[DD-PBE0 on HSE06 geometries] c-boron nitride, copper-for-boron substitution, charge +1, spin 3/2, about Td symmetry, nucleus: Cu with 4 N at 1.80 Å, part of the defect and with the most spin (remark: transition-metal guests' couplings missed their lab check; the orbital term is left out, and may be large): axial hyperfine parameter b of copper-63 (A∥ = a_iso + 2b) = 0.00 MHz